Simulation summary

Task: estimate the HISS+SOC result for Bi₂Au₆In₃Sb (P1, No. 1).
Answer: density of states within about 0.4 eV of the Fermi level 0.326 states/eV per atom

Task: estimate the PBEsol+SOC result for In₆NbTiSc₄ (I4/mmm, No. 139).
Answer: density of states within about 0.4 eV of the Fermi level 0.847 states/eV per atom and largest spin moment on one atom 0.000 μB